First-principles data

* NaO6VW (Cm, monoclinic): r2SCAN shifted to the HSE06 gap refractive index at 589 nm for light polarized along b 2.00, refractive index at 589 nm for light polarized along c 2.02, n(589 nm) for E ⊥ bc 2.24
* SrSc4S6 (Cmcm): r2SCAN meta-GGA volume per atom 20.2 Å3/atom
* LiAlB14 (Imma): r2SCAN meta-GGA energy above the convex hull 0.0 meV per atom, cohesive energy of the solid 5.93 eV/atom, ρ_calc 2.51 g/cm³; vs experimental value: density = 2.46 g/cm³ (MgAlB14 type, directly measured density; slightly off-stoichiometric)
* CaIn2Ni2 (C2/m, monoclinic): r2SCAN meta-GGA C44 44.6 GPa, C55 26.6 GPa, C66 23.4 GPa, C15 -4.3 GPa, C25 2.7 GPa, C35 -12.7 GPa